Ti6V2Mo in P-1
functional: DFT-r2SCAN
log moment slope with log volume: 2.72
hydrostatic bulk modulus: 119 GPa

Mg-Ag compound Mg$_2$Ag$_3$ in C2/m
functional: DFT-r2SCAN
electrons per atom (filled shells, Ag 4d): 9.9
band centre from the Fermi level (filled shells, Ag 4d): -5.19 eV